Calculated properties

Q: What does RPBE give for the (10-11) surface of SrCd2As2 (P-3m1)?
A: The adsorption energy of whole CO2 in RPBE is -0.15 eV.

Q: What does RPBE give for the (112) face of KPdSn3 (I4mm)?
A: The adsorption energy of whole CO2 in RPBE is -0.10 eV.

Q: What does RPBE give for the (10-14) face of ilmenite-type cobalt(II) titanate?
A: The adsorption energy of whole CO2 in RPBE is -0.08 eV.